Computed values

| Formula | Symmetry | Method | Mean atomic volume [Å3/atom] |
|---|---|---|---|
| ZrMoNi₂Ge₄ | P4mm | PBEsol | 14.8 |